Computed values

Q: What does PBEsol give for HgCr6Ge (space group Pm-3, No. 200)?
A: The cell volume per atom is 12.5 Å^3/atom.

Task: estimate the SCAN result for Sc substituting for Zr in MgCu2-type V2Zr (1 of 8 replaced) (remark: doubtful).
Answer: density of electronic states g(E) within roughly 0.4 eV on either side of the Fermi level 1.785 states/eV per atom

Task: estimate the r2SCAN result for a neutral Ga-site vacancy (7-fold site) in Ga7Pt3 (space group Im-3m, No. 229) (40-atom host supercell, Pt-rich regime).
Answer: E_form 1.09 eV

Q: What does HSE06@PBE give for the (010) surface of SnGeO4 (space group P21/c) (9.8 Å film)?
A: The calculated direct band gap is 2.791 eV.